First-principles data

| compound | system | method | r(Pt–O) of the reacting bond in the first reactant [Å] | Mayer bond order of the reacting Pt-O bond in the first reactant | q<sub>Hirshfeld</sub>(Pt) in the first reactant [e] | reacting H-Si bond distance in reactant 2 [Å] | Mayer bond order (MBO) of the reactive H–Si bond in the second reactant |
|---|---|---|---|---|---|---|---|
| gas-phase silylation Pt(acac)2 + SiH<sub>2</sub>Cl<sub>2</sub> → Pt(SiHCl<sub>2</sub>)(acac) + Hacac | Hacac: acetylacetone (enol), acac: acetylacetonate | ωB97X-D3(BJ) | 1.99 | 1.21 | 0.34 | 1.47 | 0.94 |